First-principles data

monoclinic SrGa2O4 (strontium gallate) (P2_1/c), electron transport | r2SCAN + spin-orbit coupling | Seebeck coefficient at 300 K (doping 1e+18 per cm³) -368 μV/K | Seebeck coefficient at 300 K (doping 1e+19 per cm³) -181 μV/K | Seebeck coefficient at 300 K (doping 1e+20 per cm³) -53 μV/K
Ba3SrZn2W2O12 (R3m) | DFT (r2SCAN) | energy of formation -2.70 eV per atom
tetragonal MgGa2S4 (magnesium gallium sulfide) (I-4) | DFT (r2SCAN) | strongest Raman line 213 cm-1 | strongest Raman line percent of area 59 | strongest Raman line efficiency 780 ×10⁻⁹ per cm per sr | total Raman efficiency 1300 ×10⁻⁹ per cm per sr | mean electronic permittivity 4.83
ScV(PO4)2 (C2/m), at 600 K | r2SCAN+U | frequency below which heat is carried in 100 nm grains (50%) 115 cm-1 | frequency below which heat is carried in 100 nm grains (90%) 321 cm-1
cubic AlMgF6 (Fm-3m) | DFT (r2SCAN) | rms displacement along one axis at 298 K (Mg) 0.085 Å | rms displacement along one axis at 298 K (Al) 0.081 Å | rms displacement along one axis at 298 K (F) 0.132 Å
KAuSe2 (P4/mbm), at 600 K | r2SCAN+rVV10 | median free path (heat carriers) 8.5 nm | median speed (heat carriers) 1.8 km/s | median lifetime (heat carriers) 4.2 ps
K2PbP4O12 (I-4) | DFT (r2SCAN) | volume 14.9 Å³ per atom
triclinic MnCoP2O7 (P1) | r2SCAN+U | mean on site force constant (Co) 160 N/m | mean on site force constant (Mn) 134 N/m | mean on site force constant (P) 998 N/m | mean on site force constant (O) 359 N/m